WC predicts that Al₂C₃Ta in P3̄m1 ((101̄0) biaxial strain, ε = -1%) has a mean density of states in a window of roughly ±0.2 eV centred on E_F of 0.303 states/eV per atom.
r²SCAN predicts that Ba2Sb in I4/mmm has a mean density of states in a window of roughly ±0.2 eV centred on E_F of 0.516 states/eV per atom.
HSE06 gives In2Al2PSb3 in R3m a mean density of states in a window of roughly ±0.2 eV centred on E_F of 0.025 states/eV per atom, a G_H of 28.24 GPa, an E_VRH of 72.12 GPa, an elastic stiffness constant C11 of 92.64 GPa, an elastic stiffness constant C12 of 34.23 GPa and an elastic stiffness constant C13 of 30.10 GPa.
r2SCAN+SOC predicts that GeTi₂ in I4/mmm has a mean density of states in a window of roughly ±0.2 eV centred on E_F of 0.609 states/eV per atom and an avg. Fermi velocity v_F of 2.331 10⁵ m/s.
OFR2 gives YCoAl5 in P4/mmm a mean density of states in a window of roughly ±0.2 eV centred on E_F of 0.271 states/eV per atom.
AM05 predicts that Hf₂N₄NbTi in P3m1 has a mean density of states in a window of roughly ±0.2 eV centred on E_F of 0.387 states/eV per atom.
HISS predicts that AlCu₂ in P3̄m1 has a mean density of states in a window of roughly ±0.2 eV centred on E_F of 0.159 states/eV per atom.
EV93 predicts that Ni₂YZn₃ in Cmmm has a mean density of states in a window of roughly ±0.2 eV centred on E_F of 0.582 states/eV per atom.
PBEsol gives Lu₃S₂Se in P3̄m1 a mean density of states in a window of roughly ±0.2 eV centred on E_F of 0.435 states/eV per atom, a G_H of 44.22 GPa, an E_VRH of 116.2 GPa, an elastic stiffness constant C11 of 163.4 GPa, an elastic stiffness constant C12 of 56.03 GPa and an elastic stiffness constant C13 of 90.96 GPa.
vdW-DF-cx gives InNbTa₂ in P4/mmm (with the lattice vectors of Zr₂NbIn) a mean density of states in a window of roughly ±0.2 eV centred on E_F of 0.577 states/eV per atom.
WC gives Fe₅Ni in P4/mmm (remark: not the ground state) a mean density of states in a window of roughly ±0.2 eV centred on E_F of 0.895 states/eV per atom, an electron spin polarization in an energy window around E_F of -21.21 % and a highest spin moment of any atom of 2.482 μ_B.
PBEsol gives Mo₄NbTi in Cmmm a mean density of states in a window of roughly ±0.2 eV centred on E_F of 0.577 states/eV per atom, a G_H of 103.0 GPa, an E_VRH of 268.8 GPa, a Drude plasma energy ħω_p averaged over directions of 6.769 eV, a product of resistivity and electron mean free path, averaged over directions of 7.622 10⁻¹⁶ Ω m² and a Hill-averaged Poisson ratio of 0.305.